DFT results

ScInN2 (space group C2/m) by GGA-PBE (remark: doubtful) → directionally averaged hole effective mass (harmonic mean) 0.617 m0
HfTiZr2O8 (space group I-42m), +3% biaxial strain parallel to (100), zero out-of-plane strain by GGA-PBEsol → directionally averaged hole effective mass (harmonic mean) 1.753 m0, strain energy Es 24.44 meV per atom, avg. in-plane stress (+ = tension) 11.41 GPa
ScInGaN3 (space group P3m1), -1.6% equibiaxial strain in (10-10) by GGA-PBEsol (remark: doubtful) → directionally averaged hole effective mass (harmonic mean) 0.675 m0
HfZrGe2O8 (space group Pm) by GGA-PBEsol → directionally averaged hole effective mass (harmonic mean) 2.185 m0
W3MoTe8 (space group Pmm2), -1.5% equibiaxial strain in (010) by rev-vdW-DF2 → directionally averaged hole effective mass (harmonic mean) 0.543 m0, strain energy Es 5.739 meV per atom, avg. in-plane stress (+ = tension) -2.423 GPa
Cd6Se5Te (space group Cm), +1.6% biaxial strain in the (100) plane by DFT-LDA (remark: doubtful: the gap is so narrow that the bands may be inverted) → directionally averaged hole effective mass (harmonic mean) 0.114 m0
SnSiC2 (space group P3m1) by GGA-PBE → directionally averaged hole effective mass (harmonic mean) 0.457 m0
W2Se3Te (space group P3m1), -0.5% equibiaxial strain in (0001) by optB88-vdW → directionally averaged hole effective mass (harmonic mean) 1.072 m0, strain energy Es 0.727 meV per atom, avg. in-plane stress (+ = tension) -1.011 GPa
KRbY2Cd2As4 (space group Cm) by GGA-PBEsol → directionally averaged hole effective mass (harmonic mean) 0.379 m0
Sc5InN6 (space group P2/m) by GGA-PBE → directionally averaged hole effective mass (harmonic mean) 0.443 m0, G_VRH 134.9 GPa, isotropic Young's modulus in the Voigt–Reuss–Hill (VRH) scheme 328.0 GPa
CdHgPb3Se5 (space group Imm2) by r²SCAN → directionally averaged hole effective mass (harmonic mean) 1.678 m0
In4TeSe2S (space group P3m1) by PBE+D3 (remark: doubtful: the gap is so narrow that the bands may be inverted) → directionally averaged hole effective mass (harmonic mean) 0.187 m0
SnGe2STe2 (space group Cm) by GGA-PBE (remark: doubtful) → directionally averaged hole effective mass (harmonic mean) 0.168 m0
In2GaAlS6 (space group P-6m2) by DFT-LDA → directionally averaged hole effective mass (harmonic mean) 0.764 m0
Ba2BiTaO6 (space group Amm2), fixed Pb2BiTaO6 cell by r²SCAN (remark: doubtful) → directionally averaged hole effective mass (harmonic mean) 0.278 m0
Cu3NbSe3S (space group R3m), +2% equibiaxial strain in (11-20) by r²SCAN → directionally averaged hole effective mass (harmonic mean) 0.670 m0, strain energy Es 4.236 meV per atom, avg. in-plane stress (+ = tension) 1.490 GPa
KBiO2 (space group R-3m), on the lattice of RbBiO2 by GGA-PBEsol → directionally averaged hole effective mass (harmonic mean) 2.494 m0, G_VRH 32.13 GPa, isotropic Young's modulus in the Voigt–Reuss–Hill (VRH) scheme 80.56 GPa, C11 122.9 GPa, C12 37.38 GPa
Ga6Al2TeSe7 (space group P3m1), +1% biaxial strain parallel to (10-10), zero out-of-plane strain by r²SCAN+D3(BJ) → directionally averaged hole effective mass (harmonic mean) 0.281 m0, strain energy Es 0.939 meV per atom, avg. in-plane stress (+ = tension) 0.706 GPa
Ba4Ti3O10 (space group Cmce) by GGA-PBEsol (remark: doubtful) → directionally averaged hole effective mass (harmonic mean) 1.626 m0
NaScTi2O6 (space group I-42m) by BLYP → directionally averaged hole effective mass (harmonic mean) 1.040 m0
Li2PbSrH6 (space group P4/mmm) by GGA-PBE (remark: doubtful) → directionally averaged hole effective mass (harmonic mean) 0.506 m0
WMo3S8 (space group Imm2), +0.8% equibiaxial strain in (010) by PBE+D3(BJ) → directionally averaged hole effective mass (harmonic mean) 0.664 m0, strain energy Es 1.777 meV per atom, avg. in-plane stress (+ = tension) 2.238 GPa
willemite-II Si3N4 (space group I-43d), +2.4% biaxial strain in the (111) plane, other dimensions held by GGA-PBEsol (remark: doubtful) → directionally averaged hole effective mass (harmonic mean) 1.242 m0, strain energy Es 21.48 meV per atom
ZrSi5N8 (space group Pm) by GGA-PBE → directionally averaged hole effective mass (harmonic mean) 1.231 m0
Ti4Pt3NiGe4 (space group R3m), -1.5% equibiaxial strain in (0001) by mBJ → directionally averaged hole effective mass (harmonic mean) 0.806 m0
PbS2O5 (space group P21/c) by mBJ → directionally averaged hole effective mass (harmonic mean) 1.786 m0
Ge5SiN8 (space group I-4) by DFT-LDA (remark: doubtful) → directionally averaged hole effective mass (harmonic mean) 1.427 m0
ScInSi2O7 (space group C2), pressure: 3 GPa by mBJ → directionally averaged hole effective mass (harmonic mean) 2.671 m0
zinc metagermanate (space group C2/c) by GGA-PBE (remark: doubtful) → directionally averaged hole effective mass (harmonic mean) 6.381 m0
rubidium cadmium fluoride (space group Pm-3m), -0.75% equibiaxial strain in (110) by r²SCAN (remark: doubtful) → directionally averaged hole effective mass (harmonic mean) 1.010 m0
Pb2BiNbO6 (space group Amm2) by r²SCAN → directionally averaged hole effective mass (harmonic mean) 0.664 m0
cesium hexafluoronickelate(IV) (space group Fm-3m) by GGA-PBEsol → directionally averaged hole effective mass (harmonic mean) 3.863 m0